Formula, Space group, Case, experiment, Theory, Ionization potential (IP) [eV]
(010) monoclinic ScAgF4 surface, "P2_1/c, no. 14", 12.9 Å film, -, r2SCAN+D3(BJ), 6.68
(010) monoclinic Hg2Zn3S4Se surface, "Cm, no. 8", 7.9 Å film, -, HISS, 6.78
orthorhombic CdTe (cadmium(II) telluride), "Pbca, no. 61", "(010)-oriented surface, 18.4 Å film", CdTe (F-43m): ionisation energy = 5.9 eV (photoemission threshold), WC, 5.27
Cd3Hg2Te5, Imm2, "(100) surface, 4.6 Å film", -, DFT-PBEsol, 5.20
(11-20) rhombohedral InAl3BAs5 surface, "R3m, no. 160", 3.9 Å film, -, DFT-HSE06, 5.74
(110) pyrite-type plumbic oxide surface, "Pa-3, no. 205", 5.7 Å film, -, DFT-PBEsol, 6.58
monoclinic CaAl2O4 (calcium monoaluminate), "P2_1/m, no. 11", "(010)-oriented surface, 5.7 Å film", -, DFT-r2SCAN, 5.57
RbAgS3, -, "(001) slab, about 10 Å thick (on the ordered crystal's own axes), with O for the outermost S", -, DFT-r2SCAN, 4.16